{"compound": "IGZO", "system": "primary knock-on oxygen atom, layered Ga/Zn-ordered structure (b < a < c), 1 Ga + 3 In bonded neighbours, 182-atom box, T = 0 K, kick tilted about 3° from [001], 56° off the nearest bond direction, miss distance 1.7 Å to the O atom 4.5 Å ahead", "method": "r2SCAN molecular dynamics", "farthest excursion of the struck atom (after a recoil of 11.9 eV) [Å]": 2.48, "farthest excursion of the struck atom (after a recoil of 14.3 eV) [Å]": 3.00, "farthest excursion of the struck atom (after a recoil of 17.2 eV) [Å]": 5.58}
{"compound": "4H-silicon carbide", "space_group": "P63mc", "system": "S_C-Ti_Si, 4H polytype, charge 0, spin 1, on the quasi-cubic site of C and the quasi-cubic site of Si, about C3v symmetry, nucleus: Si with 3 C at 1.84 to 1.86 Å and 1 S at 2.16 Å, 3.73 Å from the atom with the most spin, mean of 3 alike", "method": "HSE06", "remark": "the isotropic part lacks core polarization", "isotropic ²⁹Si hyperfine coupling a [MHz]": -23.8, "axial ²⁹Si hyperfine coupling b (A∥ = a + 2b) [MHz]": -1.71}
{"compound": "monoclinic ZrO2", "space_group": "P21/c", "system": "N on O's site, on the O site with 3 Zr neighbours at a mean 2.09 Å, net spin 1 μB at charge +4 and 0 μB at charge +3, in a metastable form at charge +3", "method": "HISS", "remark": "it has rearranged away from the named sites; one charge is never the lowest (negative U); such values missed their lab check", "relaxation energy (charge +4, from the geometry of charge +3) [eV]": 1.91, "Huang Rhys factor (charge +4, from the geometry of charge +3)": 47, "effective phonon energy (charge +4, along the +4/+3 configuration coordinate) [meV]": 37, "relaxation energy (charge +3, from the geometry of charge +4) [eV]": 1.88, "Huang Rhys factor (charge +3, from the geometry of charge +4)": 33, "effective phonon energy (charge +3, along the +4/+3 configuration coordinate) [meV]": 55}
{"compound": "silicon", "system": "Ga_Si-Pt_Si, charge 0, spin 1/2, about Cs symmetry, nucleus: Ga with 3 Si at 2.39 to 2.41 Å and 1 Pt at 2.50 Å, part of the defect, 2.5 Å from the atom with the most spin", "method": "r2SCAN on HSE06 geometries", "remark": "the isotropic part lacks core polarization; in a test radical the isotropic part was over 25% off the all-electron value", "isotropic ⁶⁹Ga hyperfine coupling a [MHz]": -37.3, "axial ⁶⁹Ga hyperfine coupling b (A∥ = a + 2b) [MHz]": 3.30}
{"compound": "cubic-phase TaN (100) surface, bare before adsorption, with 7.8 × 10¹⁴ F atoms/cm² adsorbed", "system": "removal of one surface atom as TaF(g), 0.77 nm² surface cell", "method": "r2SCAN+rVV10", "remark": "not checked against measurements; an upper bound; r2SCAN+rVV10's magnetism here may be an artefact; the starting surface has a lower form", "removal energy (at the easiest site found, with any ligands taken from the surface) [eV]": 8.00}
{"compound": "bare (100) face of MgO", "system": "C atom (bonded to 3 H and N; one of 6 alike) of intact adsorbed ZrCp(NMe2)3, surface concentration Γ = 0.71 nm⁻²", "method": "r2SCAN ΔSCF on r2SCAN+rVV10 geometries", "remark": "not checked against measurements; a bond of the surface opens", "core-level C 1s binding-energy shift (relative to C bonded to 3 H and N in gaseous ZrCp(NMe2)3) [eV]": -0.80, "initial-state part of the C 1s shift (relative to C bonded to 3 H and N in gaseous ZrCp(NMe2)3) [eV]": 0.26}
{"compound": "F adatom on Au(111)", "method": "transition-state theory on PBEsol with r2SCAN+rVV10's prefactor", "remark": "the same calculation in r2SCAN+rVV10 missed its lab check on barriers; only a scale, as the barrier is under 3 kT", "rate per path of hopping in the easiest direction (100 °C) [s⁻¹]": 3e+11, "rate per path of hopping in the easiest direction (250 °C) [s⁻¹]": 6.1e+11, "rate per path of hopping in the easiest direction (400 °C) [s⁻¹]": 9e+11}
{"compound": "interstitial O in amorphous In-Ga-Zn oxide (In:Ga:Zn = 4:1:1)", "system": "at a site where it rests at charge 0 as a peroxide ion, with O bonded to In at 2.15 Å, In at 2.37 Å, and O bonded to In at 2.15 Å, In at 2.28 Å, In at 2.38 Å", "method": "DD-PBE0", "remark": "a learned potential made the glass; not checked against measurements, and a related check on crystals missed; a single hole may be bound too weakly; one site in one model; includes a lasting rearrangement of the glass", "transition level below conduction band (0/-1) [eV]": 0.85, "transition level below conduction band (-1/-2) [eV]": 1.40, "transition level above valence band (0/-1) [eV]": 2.09, "transition level above valence band (-1/-2) [eV]": 1.53}
{"compound": "gas-phase formation of Pt(NH2NH)F5 and HF from PtF6 and N2H4 by protonolysis", "method": "transition-state theory with Eckart tunneling on ωB97M-V//ωB97X-D3(BJ)", "remark": "this method missed its lab check on rates; in ωB97M-V at 300 °C it's limited by collisions, so only an upper bound; overstated, as the saddle lies below the reactants; strong spin-orbit coupling is left out", "log10 of the rate constant in cm³ molecule⁻¹ s⁻¹ (100 °C, high-pressure limit)": -9.4, "log10 of the rate constant in cm³ molecule⁻¹ s⁻¹ (200 °C, high-pressure limit)": -9.3, "log10 of the rate constant in cm³ molecule⁻¹ s⁻¹ (300 °C, high-pressure limit)": -9.3, "log10 of the rate constant in cm³ molecule⁻¹ s⁻¹ (400 °C, high-pressure limit)": -9.3}
{"compound": "clean AlAs(001)-c(4×4)β", "system": "reaction InCH3(g) → InCH3* (adsorption of a growth species), 1.28 nm² cell", "method": "RPBE//r2SCAN+rVV10", "remark": "not checked against measurements; a bond of the slab itself opens", "adsorption energy (negative if bound) [eV]": -0.96}
{"compound": "bare (110)-oriented GaSb substrate", "system": "etch step *Ga + *SbH2 + HCl(g) → *Ga-Cl + SbH3(g) (HCl turning SbH2 into SbH3; once the site has reacted with 2 HCl), 1.58 nm² surface cell", "method": "RPBE//r2SCAN+rVV10", "remark": "not checked against measurements; a better way to the gas may need less", "desorption energy of the gaseous product [eV]": -0.29}
{"compound": "monoclinic (P21/c) ZrO2 with Ca on 6.25% of the cation sites and Nb on 12.5% of the cation sites", "system": "stress-free, one quasi-random Zr26Nb4Ca2O64 cell", "method": "r2SCAN", "remark": "not checked against measurements", "mean optical permittivity": 4.95}
{"compound": "Si–H bond-breaking reaction in the aqueous acid hydrolysis of SiH3-H by H3O⁺", "system": "direct mechanism with no adduct intermediate, 3 additional explicit waters, etchant concentration 1 mol/L", "method": "r2SCAN-D4/SMD//B3LYP-D4", "remark": "this method missed its lab check; probably too high, as the hydronium must stay beside the bond", "Gibbs energy barrier at 25 °C (largest rise from the reactants or any minimum reached first) [kJ/mol]": 116.9, "log10 of the Eyring rate per bond in s⁻¹ (25 °C, 1 mol/L of etchant)": -7.7}
{"compound": "molybdenum", "space_group": "Im-3m", "system": "Cu_Mo–Cl_Mo defect pair, 108-site supercell, pair separation 2.60 Å, ideal site separation 2.73 Å, 1 common host neighbor", "method": "r2SCAN", "shortest Cl-Mo distance [Å]": 2.45, "displacement of Cl off the lattice site [Å]": 0.63}
{"compound": "hydroxyl-terminated wurtzite ZnO(0001) with bridging OH at a surface density of 5.6 nm⁻²", "system": "C atom (in C5H13InNO; bonded to 2 H, C and In) of the adsorbed product of the step O-InMe(dmp)* + H2O → O-In(OH)(dmp)* + CH4 (earlier: InMe2(dmp) binds at O-H and loses Me as CH4; dmp = 3-dimethylaminopropyl), surface concentration Γ = 0.92 nm⁻²", "method": "PBEsol ΔSCF on r2SCAN+rVV10 geometries", "remark": "not checked against measurements; the slab has an unscreened polarization field; the product may have lower forms", "core-level C 1s binding-energy shift (relative to C bonded to 2 H, C and In in gaseous InMe2(dmp)) [eV]": -1.41}
{"compound": "reaction of [TaF(OH)5]⁻ with HF in water to give [TaOF2(OH)2(H2O)]⁻ and H2O", "method": "ωB97M-V/C-PCM//B3LYP-D4 with no outer waters", "remark": "not checked against measurements, and ωB97M-V/SMD's mean absolute error on binding constants is 9.3 log units", "log10 of the equilibrium constant at 25 °C": 9.1}